DFT results

Crystal; Symmetry; Case; Method; Remark; Result
beta-Ga2O3; C2/m; vacancy of Ga next to interstitial H, in its lowest form at each charge; DFT-r2SCAN; "the supercell may bias an open shell's anisotropy; not checked against measurements"; "P_min (q = -1, E_F at VBM), lowest principal value of the elastic dipole tensor P_ij (P > 0 for expansion) -11.7 eV; middle principal elastic dipole moment at charge -1, Fermi level at VBM (sign convention: positive expands the crystal) -4.3 eV; P_max(q = -1, E_F = E_VBM), largest eigenvalue of the elastic dipole tensor (positive = expansion) 5.1 eV"
bare Ru(0001); -; "(benzene)(1,3-cyclohexadiene)ruthenium adsorbed on a full inhibitor layer of aniline (bound by aniline → C6H6N* + ½ H2; 1.9 per nm²), 1.57 nm² cell"; transition-state theory on r2SCAN+rVV10; "not checked against measurements; with estimated vibrations"; "activation energy for molecular desorption from the Arrhenius equation at 250 °C 0.95 eV; log10 of the pre-exponential for desorption of the adsorbed molecule without reaction, in s⁻¹, at 250 °C 17.9; log10 of the molecular desorption rate constant in s⁻¹ at 150 °C 6.5; log10 of the molecular desorption rate constant in s⁻¹ at 250 °C 8.7; log10 of the molecular desorption rate constant in s⁻¹ at 350 °C 10.2"
hydrogen substituting for oxygen (H_O) in amorphous InGaZnO4 generated with a cooling rate of 3 K/ps; -; q = +1, H–Ga = 1.63 Å, H–Zn = 1.97 Å, nearest O at 2.72 Å from H; DFT-r2SCAN; "a learned potential made the glass; this method's wavenumbers just missed their lab check"; "highest harmonic wavenumber of H 1583 1/cm; net Bader charge of H -0.43 e"
Si(100)-(2×1):H with one H bonded to each Si of every dimer; -; "band of the umbrella of CH3 bonded to O (mixed with the antisymmetric deformation of CH3 bonded to O; 3 modes per cell) at the reacting site after the step Si-H* + Si(nPr)(OMe)3 → Si-Si(nPr)(OMe)2* + MeOH, computational cell 1.2 nm² in area"; rev-vdW-DF2; the product may have lower forms; intensity-weighted band centre (harmonic) 1419 1/cm